First-principles data

When the gas-phase ligand exchange SiH(N(CH3)2)3 + AlH3 → SiH2(N(CH3)2)2 + AlH2(N(CH3)2) is calculated with transition-state theory with Eckart tunneling on ωB97M-V//ωB97X-D3(BJ) (remark: not checked against measurements; overstated, as the saddle lies below the reactants), the log₁₀ of the rate coefficient in cm³ molecule⁻¹ s⁻¹ at 100 °C in the high-pressure limit is -9.4, the log₁₀ of the rate coefficient in cm³ molecule⁻¹ s⁻¹ at 200 °C in the high-pressure limit is -9.8, the log₁₀ of the rate coefficient in cm³ molecule⁻¹ s⁻¹ at 300 °C in the high-pressure limit is -10.6 and the log₁₀ of the rate coefficient in cm³ molecule⁻¹ s⁻¹ at 400 °C in the high-pressure limit is -11.1.

We ran transition-state theory with Eckart tunneling on r²SCAN-D4//ωB97X-D3(BJ) on the gas-phase protolysis Ir(acac)(CO)2 + HCOOH → Ir(HCOO)(CO)2 + Hacac (Hacac: acetylacetone (enol), acac: acetylacetonate) (remark: the same calculation in ωB97M-V missed its lab check on rates; a lower saddle may exist) and found that its log₁₀ of the rate coefficient in cm³ molecule⁻¹ s⁻¹ at 100 °C in the high-pressure limit is -17.7, its log₁₀ of the rate coefficient in cm³ molecule⁻¹ s⁻¹ at 200 °C in the high-pressure limit is -17.0, its log₁₀ of the rate coefficient in cm³ molecule⁻¹ s⁻¹ at 300 °C in the high-pressure limit is -16.5 and its log₁₀ of the rate coefficient in cm³ molecule⁻¹ s⁻¹ at 400 °C in the high-pressure limit is -16.2.

When the gas-phase addition Nb((CH3)3CN)(N(CH3)2)3 + SiH4 → NbH(SiH3NC(CH3)3)(N(CH3)2)3 is calculated with transition-state theory with Eckart tunneling on r²SCAN-D4//ωB97X-D3(BJ) (remark: not checked against measurements; may be far slower at low pressure), the log₁₀ of the rate coefficient in cm³ molecule⁻¹ s⁻¹ at 100 °C in the high-pressure limit is -21.7, the log₁₀ of the rate coefficient in cm³ molecule⁻¹ s⁻¹ at 200 °C in the high-pressure limit is -20.1, the log₁₀ of the rate coefficient in cm³ molecule⁻¹ s⁻¹ at 300 °C in the high-pressure limit is -19.1 and the log₁₀ of the rate coefficient in cm³ molecule⁻¹ s⁻¹ at 400 °C in the high-pressure limit is -18.3.

When the gas-phase reaction MoF6 + Si(NH2)(OSiH3)3 → Mo(NH2)F5 + SiF(OSiH3)3 (second reactant: a molecular model of an amino group on oxide; surface modeled: silicon oxynitride) is calculated with transition-state theory with Eckart tunneling on PW6B95-D3(BJ)//ωB97X-D3(BJ) (remark: not checked against measurements), the log₁₀ of the rate coefficient in cm³ molecule⁻¹ s⁻¹ at 100 °C in the high-pressure limit is -19.0, the log₁₀ of the rate coefficient in cm³ molecule⁻¹ s⁻¹ at 200 °C in the high-pressure limit is -18.7, the log₁₀ of the rate coefficient in cm³ molecule⁻¹ s⁻¹ at 300 °C in the high-pressure limit is -18.4 and the log₁₀ of the rate coefficient in cm³ molecule⁻¹ s⁻¹ at 400 °C in the high-pressure limit is -18.2.

We ran transition-state theory with Eckart tunneling on ωB97M-V//ωB97X-D3(BJ) on the gas-phase oxidative addition Ir(acac)(cod) + HI → IrH(acac)(cod)I (acac: acetylacetonate, cod: 1,5-cyclooctadiene) (remark: this method missed its lab check on rates; overstated, as the saddle lies below the reactants; may be far slower at low pressure) and found that its log₁₀ of the rate coefficient in cm³ molecule⁻¹ s⁻¹ at 100 °C in the high-pressure limit is -13.4, its log₁₀ of the rate coefficient in cm³ molecule⁻¹ s⁻¹ at 200 °C in the high-pressure limit is -13.6, its log₁₀ of the rate coefficient in cm³ molecule⁻¹ s⁻¹ at 300 °C in the high-pressure limit is -13.7 and its log₁₀ of the rate coefficient in cm³ molecule⁻¹ s⁻¹ at 400 °C in the high-pressure limit is -13.8.

When the gas-phase oxidative addition Pt(CH3)2(cod) + H2 → PtH2(CH3)2(cod) (cod: 1,5-cyclooctadiene) is calculated with transition-state theory with Eckart tunneling on PBE0-D3(BJ)//ωB97X-D3(BJ) (remark: the same calculation in ωB97M-V missed its lab check on rates; may be far slower at low pressure), the log₁₀ of the rate coefficient in cm³ molecule⁻¹ s⁻¹ at 100 °C in the high-pressure limit is -26.4, the log₁₀ of the rate coefficient in cm³ molecule⁻¹ s⁻¹ at 200 °C in the high-pressure limit is -23.5, the log₁₀ of the rate coefficient in cm³ molecule⁻¹ s⁻¹ at 300 °C in the high-pressure limit is -21.5 and the log₁₀ of the rate coefficient in cm³ molecule⁻¹ s⁻¹ at 400 °C in the high-pressure limit is -20.1.

When the reaction MoF₆(g) + Si₂H₆(g) → Mo(SiH₃)F₅(g) + SiH₃F(g) is calculated with transition-state theory with Eckart tunneling on PBE0-D3(BJ)//ωB97X-D3(BJ) (remark: not checked against measurements), the log₁₀ of the rate coefficient in cm³ molecule⁻¹ s⁻¹ at 100 °C in the high-pressure limit is -37.5, the log₁₀ of the rate coefficient in cm³ molecule⁻¹ s⁻¹ at 200 °C in the high-pressure limit is -32.7, the log₁₀ of the rate coefficient in cm³ molecule⁻¹ s⁻¹ at 300 °C in the high-pressure limit is -29.4 and the log₁₀ of the rate coefficient in cm³ molecule⁻¹ s⁻¹ at 400 °C in the high-pressure limit is -27.2.

We ran transition-state theory with Eckart tunneling on PBE0-D3(BJ)//ωB97X-D3(BJ) on the gas-phase reaction Hf(CH3)2Cp2 + SiH(OSiH3)3 → HfH(CH3)Cp2 + Si(CH3)(OSiH3)3 (second reactant: a molecular model of a hydride; surface modeled: silica) (remark: not checked against measurements) and found that its log₁₀ of the rate coefficient in cm³ molecule⁻¹ s⁻¹ at 100 °C in the high-pressure limit is -26.6, its log₁₀ of the rate coefficient in cm³ molecule⁻¹ s⁻¹ at 200 °C in the high-pressure limit is -24.7, its log₁₀ of the rate coefficient in cm³ molecule⁻¹ s⁻¹ at 300 °C in the high-pressure limit is -23.5 and its log₁₀ of the rate coefficient in cm³ molecule⁻¹ s⁻¹ at 400 °C in the high-pressure limit is -22.6.